crystal & symmetry & method & result \\
\hline
Nb3Au & Pm-3n & vdW-DF-cx & spin moment of Nb 0.00 μB \\
C14 Laves phase NbFe2 & P63/mmc & optB86b-vdW & spin moment of Nb 0.11 μB; spin moment of Fe 1.15 μB \\
cubic Laves phase NbCo2 & - & r2SCAN+D4 & spin moment of Nb 0.29 μB; spin moment of Co 1.59 μB \\